formula, space group, case, functional, remark, result
FeNi₃, I4/mmm, "(100) slab, 7.0 Å film", PBEsol, -, γ_surf 2.73 J/m2
SnZrS₂TeSe, -, free-standing 2D crystal, PBEsol, -, ΔE_mix vs. isostructural 2D ZrSnS₂Se₂ and 2D ZrSnS₂Te₂ 0.254 meV per atom
Al₄CuIr, I422, "Zn atom occupying an Al lattice site, 1 in 16", r2SCAN, -, substitution energy E_sub 0.57 eV
rock-salt NbC, Fm-3m, "Ta substituting for Nb, 1 in 16", LAK, doubtful: it includes the strain energy of another functional's geometry, substitution energy E_sub -0.34 eV
ZnK₄P₂, R3̄m, -, PBEsol, -, ΔEf -0.38 eV/atom
Al₂InN₃, Cmc2₁, "C atom occupying a N lattice site (3-fold site), 5.56% C", PBE, -, unit-cell parameter a 9.871 Å; unit-cell edge length b 5.644 Å; length of lattice vector c 5.289 Å; average nearest-neighbor distance at the 3-coordinate dopant site 1.984 Å; volume change per atom 0.954 %
KAlF4, I-4m2, "(100) surface, 7.3 Å film", r²SCAN+rVV10, -, γ_surf 0.28 J/m2
Al₄CoRhRu₂, P4/mmm, -, PBE, -, elastic stiffness c33 332.5 GPa; elastic stiffness c44 121.9 GPa
ZnMg₂O₃, Immm, "(001) slab, 9.1 Å film", PBE, -, γ_surf 1.98 J/m2
NaBiSSe, R3m, "(11-20) surface, 6.1 Å film", PBEsol, -, γ_surf 0.64 J/m2
Pd3In2PCl, R3m, "neutral Cl vacancy, 28-atom cell", PBEsol, -, mean outward relaxation of the nearest neighbours around the defect -0.079 Å; maximum displacement of a host atom from its unrelaxed position 0.127 Å
In₂Cu₃ScO₆, C2/m, -, MACE-MPA-0 (machine-learned potential), -, volume 14.0 Å³/atom